Calculations on tetragonal copper thiophosphate (#121) with r2SCAN+rVV10 yield a net magnetic moment of 0.0 μB per atom. With DFT (PBE), we obtain for hexagonal KAuGe (#194) a net magnetic moment of 0.0 μB per atom.